1. CuPdTe3 in R-3m, rhombohedral: r2SCAN+rVV10 density ρ 7.69 g/cm³, energy above the convex hull of competing phases 3 meV/atom, cohesive energy Ec 3.45 eV per atom, D(EF) 0.46 per eV per atom
2. Sr3Tm2Si5 in Cmcm, orthorhombic: r2SCAN density ρ 5.05 g/cm³, energy above the convex hull of competing phases 76 meV/atom, D(EF) 0.39 per eV per atom
3. Zn2ZrTiTe6 in C2/m: r2SCAN+rVV10 density ρ 5.68 g/cm³, energy above the convex hull of competing phases 120 meV/atom, cohesive energy Ec 3.59 eV per atom, D(EF) 0.07 per eV per atom
4. NaLiB4O7 in Fdd2, orthorhombic: r2SCAN density ρ 2.57 g/cm³, energy above the convex hull of competing phases -10 meV/atom, cohesive energy Ec 6.21 eV per atom [observed: density = 2.563 g/cm³ (calculated from X-ray cell, X-ray diffraction)]
5. Y2ZnRuO6 in P212121, orthorhombic: r2SCAN density ρ 5.88 g/cm³, cohesive energy Ec 5.91 eV per atom
6. orthorhombic PdS2: rev-vdW-DF2 density ρ 4.93 g/cm³, energy above the convex hull of competing phases -27 meV/atom [observed: density = 4.71 g/cm³ (orthorhombic)]
7. SrSn8 in P-3m1, trigonal: r2SCAN+rVV10 density ρ 5.59 g/cm³, energy above the convex hull of competing phases 27 meV/atom, cohesive energy Ec 3.48 eV per atom, D(EF) 0.05 per eV per atom
8. Ni2Pd3 in P4/nmm: PBEsol density ρ 11.16 g/cm³, energy above the convex hull of competing phases 16 meV/atom, D(EF) 1.55 per eV per atom
9. BaLa3O3 in P4/nmm, tetragonal: r2SCAN density ρ 6.13 g/cm³, energy above the convex hull of competing phases 142 meV/atom, cohesive energy Ec 5.68 eV per atom, D(EF) 0.48 per eV per atom
10. Mo5Si2 in I41/amd: r2SCAN density ρ 8.45 g/cm³, energy above the convex hull of competing phases 332 meV/atom, cohesive energy Ec 5.37 eV per atom, D(EF) 0.51 per eV per atom
11. PrCoSnH2 in P63/mmc, hexagonal: r2SCAN density ρ 7.39 g/cm³, energy above the convex hull of competing phases 57 meV/atom, D(EF) 0.50 per eV per atom
12. TiFe2Ir3 in P-3m1: r2SCAN density ρ 14.69 g/cm³, energy above the convex hull of competing phases 109 meV/atom, cohesive energy Ec 6.32 eV per atom, D(EF) 0.68 per eV per atom